{"compound": "A15 V3Sn", "system": "Mo on the Sn site, site fraction 1/8", "method": "PBEsol+DMFT", "largest lasting moment of a d shell in the paramagnet [μB]": 0.388, "largest instantaneous moment of a d shell [μB]": 1.964}
{"compound": "Fe2Al", "space_group": "I41/amd", "system": "(001) surface, 5.6 Å film", "method": "PBEsol+DMFT", "largest lasting moment of a d shell in the paramagnet [μB]": 1.857, "largest instantaneous moment of a d shell [μB]": 2.306}
{"compound": "HfTi2O", "system": "(100) film, about 9 Å thick (on the ordered crystal's own axes), with Mo for the outermost Ti", "method": "PBEsol+DMFT", "largest lasting moment of a d shell in the paramagnet [μB]": 0.192, "largest instantaneous moment of a d shell [μB]": 1.810, "mass enhancement of the quasiparticles": 1.142}
{"compound": "LaMnRhGe2", "space_group": "I-4m2", "system": "Pt on the Rh site, site fraction 1/6", "method": "PBEsol+DMFT", "largest lasting moment of a d shell in the paramagnet [μB]": 2.974, "largest instantaneous moment of a d shell [μB]": 3.267}